DFT results

Pb5CdSe6 (C2/m) | LAK | direction-averaged hole mass mh (harmonic mean) 0.380 m_0
CdHgPb3Se5 (Imm2) | r²SCAN | direction-averaged hole mass mh (harmonic mean) 1.678 m_0
LaScAl2O6 (#121), at 1.5 gigapascals | SCAN | direction-averaged hole mass mh (harmonic mean) 1.053 m_0
InGa3Se4 (#156) | LDA | direction-averaged hole mass mh (harmonic mean) 0.161 m_0
WMoTe4, sheet, -0.8% biaxial strain in its plane | GGA-PBE | direction-averaged hole mass mh (harmonic mean) 0.545 m_0 | strain energy 1.582 meV/atom | average in-plane stress (tensile positive) -0.851 N/m
LaSc2AlO6 (#155) | GGA-PBEsol | direction-averaged hole mass mh (harmonic mean) 1.401 m_0
Rb5AgTe3 (#189) | LDA (remark: doubtful) | direction-averaged hole mass mh (harmonic mean) 2.882 m_0
Ti3Pt3Ge2Si (#21) | r²SCAN | direction-averaged hole mass mh (harmonic mean) 0.636 m_0
SbBN2 (#146), with the lattice vectors of AlBN2 | PBE+D3(BJ) | direction-averaged hole mass mh (harmonic mean) 0.882 m_0
Ge2SSe (#31), (010)-plane biaxial strain: -1% | GLLB-SC | direction-averaged hole mass mh (harmonic mean) 0.285 m_0
Cs2TlBiBr6 (Fm-3m), -2.4% biaxial strain in the (001) plane | GGA-PBE | direction-averaged hole mass mh (harmonic mean) 0.153 m_0 | strain energy 6.495 meV/atom | mean in-plane normal stress in the tension-positive convention -1.021 GPa
Pb2ZnS3 (#139) | GGA-PBE | direction-averaged hole mass mh (harmonic mean) 0.493 m_0